First-principles data

a-In–Ga–Zn–O with cation ratio In:Ga:Zn = 3:1:2, O atom (bonded to 3 In and 1 Ga; 3.90 Å from the defect) at interstitial H (charge -1; as a hydroxyl; nearest metals Ga at 2.6 Å, In at 2.7 Å, In at 2.7 Å, Zn at 2.8 Å and Zn at 2.8 Å) by r2SCAN (remark: such values missed their lab check; a learned potential made the glass; metals trap two of the electrons, and in HSE06 such forms are almost never as stable as charge +1; includes a lasting rearrangement of the glass; the sign means little, as η is near 1) -> ¹⁷O QCC (C_Q) 0.96 MHz, electric-field-gradient (EFG) asymmetry η 0.93
a-In–Ga–Zn–O with cation ratio In:Ga:Zn = 5:1:6, Zn atom (with a share of the trapped electrons; neighbours O at 1.90, 1.94 and 2.04 Å; nearest metal In at 2.53 Å; 2.26 Å from the defect) at interstitial H (charge -1; as a hydroxyl; nearest metals Zn at 2.3 Å, Zn at 2.4 Å, Zn at 2.5 Å, In at 2.5 Å and Zn at 2.8 Å) by HSE06 ΔSCF on r2SCAN geometries (remark: not checked against measurements; a learned potential made the glass; it may ionize in a larger cell; metals trap two of the electrons, and in HSE06 such forms are almost never as stable as charge +1; without the cell's charged background, about 0.2 eV higher per unit of positive charge) -> ΔEB(Zn 2p) with respect to the pristine-film Zn average -0.30 eV